formula & symmetry & theory & largest ratio of the squared effective piezoelectric coefficient e$_{31}$,f to the absolute permittivity [GPa] \\
\hline
Zn$_3$H$_2$Cl$_4$ & Fdd2 & r²SCAN & 0.1 \\